Computed values

Q: What does PBEsol + transition-state theory with r2SCAN vibrations give for complex of one Si atom on an Pd site and one Pd vacancy in PdSi (space group Pnma, no. 62) (remark: the same calculation in r2SCAN missed its lab check on diffusion in compounds; a lower path may exist)?
A: The log10(D_defect,b / cm² s⁻¹) at 300 °C is -15.9.

Q: What does rev-vdW-DF2//r2SCAN+rVV10 give for the reaction O-[C3H9Si]* + MoO2Cl2 → O-MoO2Cl* + [C3H9Si]Cl at a full inhibitor layer of chlorotrimethylsilane (bound by SiMe3Cl + H* → SiC3H9* + HCl; 2.7 per nm²), less one molecule per cell, on amorphous Al2O3 surface bearing 7.2 OH groups per nm² (cell footprint 1.11 nm²) (remark: not checked against measurements; one patch of a glass that a learned potential made; the slab has a lower form)?
A: The apparent activation energy relative to the separated reactants is 0.29 eV, the transition-state energy relative to the adsorbed state is 1.21 eV, the ΔE_rxn (separated reactants → adsorbed products) is -0.54 eV and the overall reaction energy, separated reactants to separated products is -0.12 eV.

Q: What does scalar-relativistic r2SCAN give for an isolated Ne⁰–Ge⁰ atom pair (minimum-energy electronic state among those found)?
A: The HOMO energy at 0.45 Å is -4.80 eV, the HOMO energy at 0.5 Å is -4.30 eV, the HOMO energy at 0.6 Å is -4.45 eV, the HOMO energy at 0.7 Å is -4.11 eV, the HOMO energy at 0.8 Å is -4.45 eV and the HOMO energy at 0.9 Å is -4.11 eV.

Q: What does LAK on r2SCAN geometries give for an O atom (neighbours In at 2.08 Å (which has 5 O), In at 2.12 Å (4 O), In at 2.38 Å (4 O); H at 2.25 Å; 2.16 Å from the defect) at an O vacancy holding one H (charge -1; as H on metal; the missing O was bonded to 3 In and 1 Ga; nearest metals In at 1.6 Å, In at 1.8 Å, In at 2.2 Å, Zn at 3.5 Å and Ga at 3.6 Å) in amorphous InGaZnO4 (a-InGaZnO4) (remark: such values missed their lab check; a learned potential made the glass; metals trap two of the electrons, and in HSE06 such forms are almost never as stable as charge +1)?
A: The ¹⁷O quadrupolar coupling constant C_Q is 4.70 MHz and the quadrupolar asymmetry is 0.34.

Task: estimate the r2SCAN+rVV10 result for Hf0.5Zr0.5O2 in the tetragonal P42/nmc structure with Ta replacing 3.12% of the cations and N replacing 1.56% of the anions (cell and ions relaxed to zero stress, single Zr16Hf15TaO63N SQS cell) (remark: not checked against measurements).
Answer: minimum pseudocubic lattice parameter 5.063 Å, median of the three pseudocubic lattice parameters 5.065 Å and longest pseudocubic lattice constant 5.192 Å

Task: estimate the B3LYP-D4/C-PCM with no outer waters result for the aqueous [Bi(NH3)2(H2O)6]³⁺ ion (dodecahedral ligand environment, total spin 0).
Answer: maximum harmonic vibrational wavenumber 3829 cm-1

Task: estimate the r2SCAN+rVV10 result for the reaction GeH4(g) → GeH3* + H* (dissociative adsorption) at the two atoms of one dimer (bare Ge and bare Ge) on clean Ge(001)-(2×1) under −3.0% biaxial strain (cell cross-section 2.41 nm² parallel to the surface) (remark: this method missed its lab check on barriers).
Answer: forward reaction barrier from the adsorbed state 0.66 eV, TS energy vs. separated reactants 0.29 eV, backward reaction barrier 1.95 eV and overall energy barrier (largest rise from any state to a later one) 0.66 eV

Q: What does HSE06 hybrid DFT give for Hf on In's site with added H near the interface of amorphous HfO2 on amorphous In2O3 (3.0 Å into the amorphous In2O3 from interface 1) (remark: one site in one model; not checked against measurements)?
A: The hydrogen binding energy (positive when bound, relative to the free atom) for a charge-conserving reaction at q = +2 is 5.16 eV and the hydrogen binding energy (positive when bound, relative to the free atom) for EF at the bottom of the conduction band of amorphous In2O3 is 3.64 eV.

Q: What does transition-state theory on optB88-vdW//r2SCAN+rVV10 give for the reaction [C5HF6O2]* + Mo(CO)6 → [C5HF6O2]Mo(CO)5* + CO at a full inhibitor layer of hexafluoroacetylacetone (enol) (bound by Hhfac + NH2* → C5HO2F6* + NH3; 1.7 per nm²) on amorphous Si3N4 with 4.3 NH2 and 4.3 NH per nm² (1.16 nm² cell, gas at 10 Pa) (remark: not checked against measurements; its edge-sharing tetrahedra may be unusually reactive; one patch of a glass that a learned potential made; the slab has a lower form; with estimated vibrations)?
A: The kB T² d ln k/dT for the reaction from the adsorbed state at 250 °C is 1.67 eV, the common logarithm of the forward reaction rate coefficient (per second, from the adsorbed state) at 250 °C is -3.8, the log10 kr (reverse reaction, kr in s⁻¹) at 250 °C is 7.1 and the log10 of the reaction probability at 250 °C is -15.1.

Q: What does optB88-vdW//r2SCAN+rVV10 give for the reaction Ru(EtCp)2 → C14H17Ru* + H* (by C-H scission; Ru(EtCp)2 = bis(ethylcyclopentadienyl)ruthenium) at a full inhibitor layer of butylphosphonic acid (bound by BuPO3H2 → PC4H10O3* + ½ H2; 5.4 per nm²), less one molecule per cell, on clean (111) facet of Cu (cell footprint 1.48 nm²) (remark: not checked against measurements; an unconfirmed saddle; the inhibitors move aside, over an unknown barrier; the reference layer relaxed to a lower form)?
A: The apparent activation energy relative to the separated reactants is 2.17 eV, the transition-state energy relative to the adsorbed state is 2.87 eV and the transition-state destabilization by the inhibitor (positive if raised), inhibited minus uninhibited surface at their respective best sites is 2.00 eV.

Task: estimate the PBEsol in Quantum ESPRESSO on r2SCAN+rVV10 geometries result for a capacitor at V = 0 (film: wurtzite AlN (0001), both electrodes: TiN (111) with N termination) (thickness 8 cation planes, B1-TiN strained in plane to the ferroelectric, atomically sharp interfaces, monodomain) (remark: not checked against measurements; an electrode reconstructed; sensitive to the k-mesh).
Answer: out-of-plane electric field E_film (negative if opposed to the polarization P) 2.1 MV/cm

Q: What does rev-vdW-DF2 give for the band of the torsion of OH bonded to Si (one mode per cell) at the reacting site after the step O-H* + SiH3(NiPr2) → O-SiH3* + HNiPr2 on amorphous SiO2 with 4.1 OH per nm² (1.5 nm² cell) (remark: such values missed their lab check in r2SCAN+rVV10; one small patch, and a learned potential made the glass; the product may have lower forms; less sure, as it couples to atoms that were held)?
A: The harmonic frequency is 520 cm-1.